DFT results

crystal & case & theory & remark & result \\
\hline
a-SiO$_{2}$ terminated by OH at an areal density of 4.1 nm⁻² & band of the bend of OH bonded to Si (the highest in wavenumber of 4 such; one mode per cell), A$_{cell}$ = 1.5 nm² & HSE06-D3(BJ) & such values missed their lab check in r2SCAN+rVV10; one small patch, and a learned potential made the glass & band position (harmonic approximation) 1153 cm-1 \\
dissociation of adsorbed CHCHCHCCHCHC into adsorbed CCHCHCCHCHC and H on Rh(211) & - & harmonic transition-state theory on RPBE//rev-vdW-DF2 & - & log10 of the forward rate coefficient in s⁻¹ at 200 °C 12.7; log10 of the forward rate coefficient in s⁻¹ at 300 °C 12.8; log10 of the forward rate coefficient in s⁻¹ at 400 °C 12.9; log10 of the reverse reaction rate per site in s⁻¹ at unit coverages and 300 °C 7.0 \\
interstitial O in amorphous In-Ga oxide (In:Ga = 3:1) & charge -2, as an oxide ion, with O bonded to Ga at 1.78 Å, In at 2.08 Å, In at 2.12 Å & r2SCAN & a learned potential made the glass & highest harmonic vibrational frequency of the defect atoms (host fixed) 748 cm-1; Bader effective charge of that O -1.28 e \\
otherwise H-covered Si(110) & reaction H2O(g) → OH* + H* (dissociative adsorption) at two top atoms that surface each other across a trough (bare Si and bare Si), 1.25 nm² cell & r2SCAN+rVV10 & not checked against measurements & adsorption energy before reaction (negative if bound) -0.18 eV; reaction energy relative to the separated reactants -2.87 eV \\